Simulation summary

When C40 vanadium disilicide ((10-10) plane strained biaxially by -3%) is calculated with DFT (PBE), the density of states within about 0.2 eV of the Fermi level is 0.536 states/eV per atom, the energy relative to the unstrained cell is 35.07 meV/atom and the mean in-plane stress, positive in tension is -15.54 GPa.